Simulation summary

* KNa2P (Pmmn), (100) surface, 14.7 Å film: r²SCAN+rVV10 electron affinity 2.81 eV
* CsGeTaS5(0 1 0) (P-1), 13.2-Å-thick slab: HSE06 hybrid DFT electron affinity 3.61 eV
* H2Cd2O3 (P-3m1), sheet, 1 layer: rVV10 electron affinity 3.21 eV
* HfGeS(1 0 0) (P4/nmm), 7.2-Å-thick slab: HSE06 hybrid DFT (remark: doubtful) electron affinity 4.37 eV
* CaFeCoC2(1 0 0) (I-4m2), 6.8-Å-thick slab: GGA-PBEsol electron affinity 4.33 eV
* Ge2Sb2Se5 (P-3m1), two-dimensional (2D) nanosheet, 2L: r²SCAN+rVV10 electron affinity 4.61 eV
* BeHg3S4(1 0 0) (I-42m), 8.4-Å-thick slab: GGA-PBEsol electron affinity 5.28 eV
* HfSnPtSe6, sheet: r²SCAN+D3(BJ)-ATM electron affinity 4.81 eV
* CsAuTe(0 0 1) (Pmma), 21.8-Å-thick slab: r2SCAN meta-GGA electron affinity 2.11 eV
* Tl2Cu2SnSe4(1 1 0) (Fmm2), 8.0-Å-thick slab: HISS electron affinity 4.37 eV
* Ba2BiSbO6 (C2/m), (010) surface, 6.0 Å film: GGA-PBEsol electron affinity 2.97 eV
* MgCu2In2S5 (Cm), (010) surface, 7.9 Å film: GGA-PBEsol electron affinity 4.34 eV